Calculated properties

Calculations on Sr2RuH6 in Fm-3m, No. 225 with DFT-r2SCAN yield an average high-frequency dielectric constant of 4.002, an orientationally averaged refractive index in the long-wavelength limit of 2.001 and an extraordinary minus ordinary refractive index of 0.000.
Calculations on Ga2Te5 in I4/m, No. 87 (-1.2% [001] uniaxial strain) with r2SCAN+D4 yield an average high-frequency dielectric constant of 12.11 and an orientationally averaged refractive index in the long-wavelength limit of 3.481.